DFT results

SiGe₃C₄ [P4̄3m] / DFT (LDA) (remark: doubtful: it includes the strain energy of another functional's geometry) / energy of mixing from SiC and GeC in the F-43m structure: 5.109 meV/atom